DFT results

compound  symmetry  method  formation energy [eV/atom]
Ir2AlIn  P-3m1  MACE-MPA-0 (machine-learned potential)  -0.5